Computed values

At the DFT (PBE) level, Pd$_{4}$GeSi$_{3}$ (space group No. 146) shows a density of states within about 0.2 eV of the Fermi level of 0.291 states/eV per atom.